DFT results

formula	space group	theory	result
Y3Cu3Si	C2/m, monoclinic	r2SCAN	average QTAIM atomic volume of Y 17.1 Å³; average QTAIM atomic volume of Cu 22.7 Å³; average QTAIM atomic volume of Si 21.9 Å³
CuZnMo2O8	P1, triclinic	r2SCAN+U	average QTAIM atomic volume of Cu 9.1 Å³; average QTAIM atomic volume of Zn 9.7 Å³; average QTAIM atomic volume of Mo 11.0 Å³; average QTAIM atomic volume of O 16.2 Å³